* BaFeBP2O9 (P-1, triclinic): r2SCAN+U shifted to the HSE06 gap direct-transition absorption onset at α = 1 × 10⁴ cm⁻¹ 4.15 eV, computed E_onset − Eg 0.11 eV, direct-transition absorption onset at α = 10 × 10⁴ cm⁻¹ 4.30 eV, optical absorption coefficient for vertical transitions at a wavelength of 589 nm 0.00 per μm, ideal PCE at 0.5 μm absorber thickness (direct transitions only) 0.0 %